Li2Cd3Te4 [P-43m] by DD-RSH-CAM with spin-orbit coupling → computed energy band gap 2.27 eV
triclinic ordered Ga<sub>0.5</sub>Al<sub>1.5</sub>S<sub>3</sub> [P1] by DFT (r2SCAN) → computed energy band gap 2.90 eV